Calculated properties

The Si_Hf–Sr_Hf complex in monoclinic hafnium dioxide [P2₁/c] was studied in hybrid DFT (HSE06), where its total magnetization for charge state q = -2 equals 0 Bohr magnetons.